Computed values

hexagonal AgSn$_{2}$ (P6/mmm) (pressurized to 6 GPa) was studied in AM05, where its density of states within about 0.2 eV of the Fermi level equals 0.395 states/eV per atom.
Within PBEsol, orthorhombic HfTa$_{2}$TiSi$_{4}$ (Pmm2) is found to have a density of states within about 0.2 eV of the Fermi level of 0.460 states/eV per atom.
Within RPBE, orthorhombic WTiO$_{4}$ (Cmmm) is found to have a density of states within about 0.2 eV of the Fermi level of 0.652 states/eV per atom.
Within PBEsol, cubic ScSn$_{3}$Si$_{4}$ (Pm$\bar{3}$m) (ε$_{biax}$ = +0.75% in the (001) plane) is found to have a density of states within about 0.2 eV of the Fermi level of 0.594 states/eV per atom, an energy relative to the unstrained cell of 1.247 meV/atom and a mean in-plane stress, positive in tension of 1.210 GPa.
Within revPBE, hexagonal ZrWC$_{2}$ (P$\bar{6}$m2) (ε$_{biax}$ = +1% in the (0001) plane) is found to have a density of states within about 0.2 eV of the Fermi level of 0.664 states/eV per atom, a mean Fermi velocity of 2.903 10⁵ m/s, an energy relative to the unstrained cell of 3.887 meV/atom and a mean in-plane stress, positive in tension of 5.488 GPa.
GaSi2 (P-3m1) (on the lattice of GaAl2) was studied in PW91, where its density of states within about 0.2 eV of the Fermi level equals 0.438 states/eV per atom.
A nanosheet of TiSeTe was studied in PBE, where its density of states within about 0.2 eV of the Fermi level equals 0.429 states/eV per atom and its mean in-plane Young's modulus of the sheet equals 47.23 N/m.
hexagonal HgTe (P6$_{3}$/mmc) was studied in PBEsol (remark: doubtful), where its density of states within about 0.2 eV of the Fermi level equals 0.358 states/eV per atom.
Within LDA, orthorhombic CoAs (Pnma) is found to have a density of states within about 0.2 eV of the Fermi level of 0.630 states/eV per atom.
orthorhombic FeCo$_{2}$Ni (Pmmm) was studied in PBEsol, where its density of states within about 0.2 eV of the Fermi level equals 1.111 states/eV per atom, its mean Fermi velocity equals 2.587 10⁵ m/s, its spin polarisation near the Fermi level equals -66.64 % and its largest spin moment on one atom equals 2.463 μB.
C15 LaPt2 (Fd-3m) was studied in r2SCAN, where its density of states within about 0.2 eV of the Fermi level equals 0.353 states/eV per atom.
WTaIrPt (Pmm2) (at 4 GPa) was studied in LAK, where its density of states within about 0.2 eV of the Fermi level equals 0.607 states/eV per atom and its mean Fermi velocity equals 4.409 10⁵ m/s.